Simulation summary

crystal & symmetry & case & method & result \\
\hline
ScMo2AlIn3 & Cmmm & Cmmm order with 25% unlike pairs & PET-OMat-S (machine-learned potential) & volume 19.5 Å³/atom \\
RuFeP$_4$ & P2/m, No. 10 & +1% biaxial strain in the (001) plane & r2SCAN & volume 13.8 Å³/atom \\
Zr$_3$SSe$_3$Te$_2$ & P3m1, No. 156 & +1.2% biaxial strain in the (0001) plane & vdW-DF-cx & mean density of states in a window of roughly ±0.2 eV centred on E$_F$ 0.241 states/eV per atom; energy difference ΔE with respect to the unstrained lattice 2.095 meV per atom; mean in-plane stress (negative in compression) 1.264 GPa \\
Cd$_2$Fe$_3$Ge & R-3m, No. 166 & - & MS0 & net magnetic moment μ 1.13 μB per atom \\